{"compound": "Pb4SSe2Te", "space_group": "Cccm", "method": "MN12-SX", "theoretical band gap Eg [eV]": 0.94}
{"compound": "AgNi2S4V", "space_group": "P-42m", "method": "DFT (PBEsol)", "magnetic moment [μB/atom]": 0.20}
{"compound": "AsIn4NP2", "space_group": "Pm", "method": "DFT (r2SCAN)", "enthalpy of formation [eV per atom]": -0.21}
{"compound": "C4H10Se", "space_group": "P1", "system": "+1% equibiaxial strain in (010)", "method": "TASK", "theoretical minimum direct energy gap [eV]": 5.067}